[r2SCAN+SOC] C2 Nb1 Ta1 (space group P-3m1): density of states within about 0.2 eV of the Fermi energy = 0.388 states/eV per atom, average Fermi velocity = 4.756 10⁵ m/s
[GGA-PBEsol] C1 Mo1 N1 Ta1 (space group P-6m2): density of states within about 0.2 eV of the Fermi energy = 0.462 states/eV per atom
[DFT-LDA] (10-10) Ag3 In1 surface (space group P-3m1), film thickness 5.2 Å (remark: doubtful): density of states within about 0.2 eV of the Fermi energy = 0.341 states/eV per atom
[GGA-PBE] NbV, (100) film, about 8 Å thick, with W for the outermost V (remark: doubtful): density of states within about 0.2 eV of the Fermi energy = 1.183 states/eV per atom